Simulation summary

formula & space group & system & functional & result \\
\hline
Ca2RhAl3 & P63/mmc & - & GGA-PBEsol & computed bandgap energy 0.0 eV \\
niobium ruthenium boride (Nb3Ru5B2) & P4/mbm, No. 127 & - & HISS & DOS near EF (about ±0.4 eV) 0.129 states/eV per atom \\
CaNiGa4 & Pmma & - & PET-OMat-S (machine-learned potential) & modulus of rigidity (Hill average) 33.47 GPa; isotropic Young's modulus in the Voigt–Reuss–Hill (VRH) scheme 85.02 GPa; Poisson's ratio (Voigt–Reuss–Hill average) 0.270; isotropic aggregate VP 4.269 km s⁻¹; S-wave velocity of the polycrystalline material 2.396 km s⁻¹; Debye temperature from elastic constants 303.3 K \\
intermetallic Mg4In5Ga(110) slab & P4/mmm, No. 123 & 9.1-Å-thick slab & GGA-PBEsol & WF 4.0 eV \\